First-principles data

uranium iridium silicide (UIr₃Si₂) in P6/mmm, #191 by GGA-PBE => atomic volume 16.4 Å³/atom
copper zinc gallium sulfide (CuZnGa₄S₈) in P1, #1 by r²SCAN => atomic volume 20.7 Å³/atom
lithium hafnium nitride (Li₂HfN₂) in P6₃mc, #186 by r²SCAN => atomic volume 10.2 Å³/atom
sodium cobalt orthosilicate in Pc, #7 by r2SCAN+rVV10 => atomic volume 12.4 Å³/atom
rubidium fluoride (RbF₃) in R3̄m, #166 by r2SCAN+rVV10 => atomic volume 15.9 Å³/atom
Cd₃Mn₃As₂Te₃ in Imm2, #44 by r2SCAN+rVV10 => atomic volume 28.1 Å³/atom
Cd₃SeO₆ in R3, #146 by r²SCAN => atomic volume 12.0 Å³/atom
vanadium technetium fluoride (VTcF₆) in P312, #149 by r2SCAN+U => atomic volume 14.7 Å³/atom
rubidium stannate in Cmc2₁, #36 by GGA-PBE => atomic volume 20.1 Å³/atom
PClF₂ in Pnma, #62 by r2SCAN+D4 => atomic volume 20.9 Å³/atom
Th₂Mn₃Fe intermetallic in C2, #5 by r²SCAN => atomic volume 19.6 Å³/atom
sodium zinc nitride (NaZnN) in Pmn2₁, #31 by r²SCAN => atomic volume 14.1 Å³/atom
uranyl dibromide in Pnma, #62 by r2SCAN+rVV10 => atomic volume 22.7 Å³/atom
Sr3CaTiO6 in R-3c by r²SCAN => atomic volume 14.3 Å³/atom
potassium mercury chloride (KHgCl₃) in Pm3̄m, #221 by HSEsol => atomic volume 28.3 Å³/atom
Fe2Mo3O12 in Pm by r2SCAN+U => atomic volume 20.0 Å³/atom